Calculated properties

compound, symmetry, theory, remark, alloy formation enthalpy from the C2/m parent compounds Zr₂TiSe₆ and Hf₂TiSe₆ [meV per atom]
monoclinic HfZrTiSe₆, Cm, MACE-MPA-0 (machine-learned potential), doubtful: it includes the strain energy of another functional's geometry, -0.049